TlCuSe in P63/mmc
functional: r²SCAN+rVV10
crystallographic density Dx: 8.25 g/cc
energy relative to competing phases: 19 meV atom⁻¹
cohesive energy per atom: 3.36 eV/atom